| compound | space group | system | functional | remark | result |
|---|---|---|---|---|---|
| HfZrO4 (hafnium zirconate) | Pc, monoclinic | point defect Si_Hf, polar orthorhombic phase, Hf and Zr in alternate (001) planes, charge -1, spin 1/2, about C1 symmetry, nucleus: Zr with 7 O at 2.09 to 2.29 Å, 3.34 Å from the atom with the most spin | HSE06 | the isotropic part lacks core polarization | ⁹¹Zr anisotropic hyperfine coupling constant b (A∥ = a + 2b) -0.74 MHz |
| aminated (001)-oriented monoclinic HfO2 with surface densities of 3.8 nm⁻² for bridging NH2 and 3.8 nm⁻² for bridging OH | - | O atom (in ClMoO2; bonded to Mo, and to Hf of the surface) of the adsorbed product of the step N-H* + MoO2Cl2 → N-MoO2Cl* + HCl, coverage 0.95 per nm² | PBEsol ΔSCF on r2SCAN+rVV10 geometries | not checked against measurements; the surface is metastable, as it has a lower form; the product may have lower forms | O 1s BE shift (reference: O attached to Mo in MoO2Cl2 vapor) -3.60 eV |
| amorphous InGaZnO4 cooled from the melt at 270 K/ps | - | O atom (bonded to 3 In and 1 Ga at 1.89 to 2.27 Å), defect-free, quenched sample 5 | HSE06 on r2SCAN geometries | such values missed their lab check; a learned potential made the glass; the sign means little, as η is near 1 | electric quadrupole coupling constant C_Q of the O-17 nucleus -2.10 MHz |
| cubic diamond (carbon) | - | point defect Ga_C, charge -1, no free-carrier scattering, 1e20 defects/cm³ | PBEsol (partly with r2SCAN force constants) + T-matrix and Boltzmann transport | the same calculation in r2SCAN missed its lab check on dopants that give free carriers | lattice contribution to thermal conductivity at 300 K including boundary scattering with Lb = 20 nm 64.2 W m-1 K-1; lattice contribution to thermal conductivity at 300 K including boundary scattering with Lb = 100 nm 172 W m-1 K-1; lattice contribution to thermal conductivity at 300 K including boundary scattering with Lb = 1000 nm 321 W m-1 K-1 |
| clean (100)-oriented tungsten surface | - | one impact of a neutral 15 eV He atom, incident along the normal, on a line that passes 0.19 Å from W 1.5 Å below the top and 0.21 Å from W 4.7 Å below the top, slab at 0 K, depths below the host's highest atom, negative above it | r2SCAN molecular dynamics | one trajectory, not a mean | depth z of the projectile 0.5 fs into the simulation -2.82 Å; depth z of the projectile 2.9 fs into the simulation -2.17 Å; depth z of the projectile 5.4 fs into the simulation -1.52 Å; depth z of the projectile 7.9 fs into the simulation -0.87 Å; depth z of the projectile 10.6 fs into the simulation -0.23 Å; depth z of the projectile 14.2 fs into the simulation 0.40 Å |
| In-Ga-Zn oxide (amorphous, 1:4:1 metal atomic ratio) | - | O atom (bonded to 1 In and 2 Ga; 1.68 Å from the defect) at interstitial H (charge -1; as a hydroxyl; nearest metals Ga at 2.4 Å, Ga at 2.5 Å, In at 2.6 Å, Ga at 2.7 Å and In at 2.9 Å) | LAK on r2SCAN geometries | such values missed their lab check; a learned potential made the glass; metals trap two of the electrons, and in HSE06 such forms are almost never as stable as charge +1; includes a lasting rearrangement of the glass | electric quadrupole coupling constant C_Q of the O-17 nucleus 5.10 MHz |
| reaction H2O2 + GeHF(GeH3)2 → H2O + GeHF(GeH3)(OGeH3) in aqueous solution | - | undissociated molecules at 1 mol/L in pure water, no explicit solvent | r2SCAN-D4/SMD//B3LYP-D4 | checked against only a few measurements | Gibbs free energy of reaction at 25 °C -361.3 kJ/mol |
| Cu | Fm-3m | C-O pair (interstitial C and interstitial O), 108-site supercell, 2.75 Å apart, sharing 2 host neighbours, C beside 6 Cu, O beside 6 Cu | r2SCAN | not checked against measurements | E_bind (> 0 attractive, < 0 repulsive) -0.111 eV |
| Co-for-Al substitution at the (112)[1-10] symmetric tilt grain boundary in the θ phase CuAl2 | - | substituting for Al 0.3 Å from the boundary plane, one solute atom per 0.83 nm² | r2SCAN | not checked against measurements; it has split into two defects; the solute relaxes over 1 Å off that site | segregation energy relative to a substitutional site in bulk CuAl2 (negative = favorable segregation) -1.37 eV |
| Si0.5Ge0.5(100)-(2×1), with one H on each dimer atom, after replacing 0.8 H per nm² by F | - | 1.23 nm² cell | r2SCAN+rVV10 | one random arrangement of the alloy | mean net atomic charge (Bader) before modification, surface Si that gains 1 added F neighbors 0.76 e; mean Bader charge of surface Si bonded to 1 added F, after modification 0.90 e; mean bond length before surface modification of the Si–Ge and Si–Si backbonds that stay unbroken (surface Si that binds 1 of the added F atoms) 2.389 Å; bond distance averaged over the intact back bonds from surface Si carrying 1 added F to its Ge and Si neighbors, after modification 2.390 Å |
| bare (111)-oriented aluminum surface | - | C atom (in C2H6Si; bonded to 3 H and Si; one of 2 alike) of the adsorbed product of the step SiMe3* → SiMe2* + Me* (earlier: SiMe3(NMe2) dissociates at its bond to NMe2), coverage 0.91 per nm² | r2SCAN ΔSCF on r2SCAN+rVV10 geometries | its lab check passed, but had no case like this; the product may have lower forms | C 1s binding energy (referenced to the Fermi level, calibrated to one measured line) 283.86 eV |
| oxygen vacancy with 2 incorporated hydrogen atoms near the interface of amorphous HfO2 on amorphous InGa3Zn2O8 | - | 1.0 Å into the amorphous HfO2 from interface 1 | r2SCAN | one site in one model; includes a wider rearrangement of the stack; a lower structure may be missing; not checked against measurements | total detachment energy of 2 H to free atoms at unchanged charge state +2 4.69 eV |
| NH adsorbed on Ni(111) | - | 0.85 nm² cell | r2SCAN+rVV10//rev-vdW-DF2 | not checked against measurements; a forced packing, past saturation | average formation energy per adsorbed species at 16.5 per square nanometre, relative to NH3 and H2 in the gas phase 0.98 eV |
| Gd,Ce-codoped polar orthorhombic (Pca2_1) ZrO2 with Gd on 6.25% and Ce on 3.12% of the cation sites and compensating vacancies on 1.56% of the O sites | - | stress-free, one quasi-random Zr29Gd2CeO63 cell | r2SCAN | not checked against measurements; 4f levels left out | calculated electronic band gap (counting any defect levels) 2.04 eV |
| HF adsorbed on clean Si(100)-p(2×2) with tilted dimers, 5.1 molecules nm⁻² | - | 1.18 nm² cell | r2SCAN+rVV10 | a rebuilt layer, which a real surface needn't reach | number of cleaved back bonds in the supercell 2 |
| (111)-oriented rock-salt MgO/BeO superlattice | - | 3 and 1 cation planes in turn, stress-free, space group C2/m | DD-PBE0 on r2SCAN+rVV10 geometries | not checked against measurements; the rock-salt cell is probably only metastable | calculated electronic band gap 7.99 eV |